{"compound": "shorted metal-ferroelectric-metal structure of Pca2_1 Hf0.5Zr0.5O2(001) with Mo(110) as top and bottom electrodes", "system": "ordered-alloy slab of 8 cation planes, bcc Mo strained to fit the slab, abrupt single-domain approximation, all terminating cations at the upper interface exchanged for La with 1/2 O taken out there for each, downward polarization with respect to cubic fluorite", "method": "r²SCAN+rVV10", "remark": "not checked against measurements", "out-of-plane polarization in the film's middle as a share of the bulk's [%]": 88}
{"compound": "parallel-plate capacitor of wurtzite-type Al0.67Sc0.33N(0001) with both Pt(111) plates grounded", "system": "10 cation monolayers, chemically ordered with zigzag rows of the minor cation, single-domain state, abrupt contacts to fcc Pt strained onto the film", "method": "r²SCAN+rVV10", "remark": "not checked against measurements", "out-of-plane polarization in the film's middle as a share of the bulk's [%]": 101}
{"compound": "shorted metal-ferroelectric-metal structure of Pca2_1 Hf0.5Zr0.5O2(111) with Ru(0001) as top and bottom electrodes", "system": "hcp ruthenium strained onto a cation-ordered film of 6 cation planes, sharp-interface monodomain model, polarization relative to the cubic CaF₂-type structure", "method": "r²SCAN+rVV10", "remark": "not checked against measurements", "out-of-plane polarization in the film's middle as a share of the bulk's [%]": 109}